Simulation summary

Crystal; Symmetry; System; Functional; Result
intermetallic FePt3Ni2; #2; atomic ordering with C2/m symmetry; r2SCAN-L; theoretical E_gap 0.00 eV
intermetallic Hf3In2; #166; at 2 GPa; r2SCAN; cell volume per atom 21.2 Å^3/atom
CrGaBr2F; P4/mmm; spins ferromagnetic; TASK; "mean density of states in a window of roughly ±0.4 eV centred on E_F 0.141 states/eV per atom; spin polarization near the Fermi level 99.96 %; largest atomic spin magnetic moment 3.888 μB"
copper zinc gallium telluride Cu2ZnGaTe4; #82; -0.5% uniaxial deformation along [100]; SevenNet-l3i5 (machine-learned potential); cell volume per atom 27.9 Å^3/atom